At the HSE06 level, Cu5ZnAl2 [Cmmm, no. 65] shows a DOS near EF (about ±0.2 eV) of 0.179 states/eV per atom. At the LDA level, dichlorodifluoromethane [Fdd2, no. 43] (remark: doubtful: it relaxed to a cell whose proportions differ from the given one's by over 8%) shows an average volume per atom of 15.4 Å^3/atom. According to r2SCAN, K2NaYI6 [R3] has a lowest zone-centre optic mode frequency (negative when imaginary) of 29.22 cm-1, an average ε∞ of 3.204, a long-wavelength index of refraction (isotropic average) of 1.790 and a refractive index difference ne − no of 0.004. At the PBEsol level, CsK2InCl4 [P2/m] shows an effective mass of electrons of 0.68 m0. At the LDA level, Ti3Ir2Pt [P4/mmm, no. 123] ((001) plane strained biaxially by -1.2%) shows an average volume per atom of 14.3 Å^3/atom. According to SOGGA, La2NiCuGe2 [P-6m2, no. 187] has an average volume per atom of 20.7 Å^3/atom. At the PBEsol level, CaYCuGa [F-43m, no. 216] shows a Debye temperature ΘD from the average sound velocity of 296.8 K. At the PBEsol level, Rb5KSOTe [P4mm] shows a lowest zone-centre optic mode frequency (negative when imaginary) of 28.74 cm-1. At the BEEF-vdW level, Mg2Hg4Se5S [Cm, no. 8] ((100) plane strained biaxially by +0.75%) shows an average volume per atom of 29.7 Å^3/atom. According to WC, Ca3La3AlGa2Si3 [C2, no. 5] (remark: doubtful: it includes the strain energy of another functional's geometry) has a ΔHf of -0.60 eV/atom. At the LDA level, Nb4W3Mo2 [P-3m1, no. 164] shows a DOS near EF (about ±0.2 eV) of 0.517 states/eV per atom. According to rev-vdW-DF2, KTlBa2Br6 [R3, no. 146] has a harmonic average of the effective mass of holes over crystal directions of 7.418 m0, a polycrystalline shear modulus in the Voigt-Reuss-Hill approximation of 3.17 GPa, a Hill Young's modulus EH of 8.85 GPa, a stiffness matrix element C11 of 24.45 GPa and a stiffness matrix element C12 of 17.26 GPa. According to PBEsol, Y4S5Te [C2/m, no. 12] has a bulk modulus B of 38 GPa. According to r2SCAN, K3Sc3Te5Se [Cm] has a mean bond length at the Se site for 3-fold coordination of 2.757 angstrom and a mean bond length at the Te site for 3-fold coordination of 2.963 angstrom. According to PBEsol, Cs2Mg2SbBi [P4mm] has a ΔHf of -0.56 eV/atom. According to GAM, InAl [Cmcm, no. 63] (remark: doubtful) has a DOS near EF (about ±0.2 eV) of 0.398 states/eV per atom.